{"formula": "Si(100)-(2×1), with one Cl on each dimer atom", "case": "reaction Cl* + SiH4 → H* + SiH3Cl, 1.18 nm² cell", "xc": "r²SCAN+rVV10", "length of the new H-Si bond in the product [Å]": 1.49}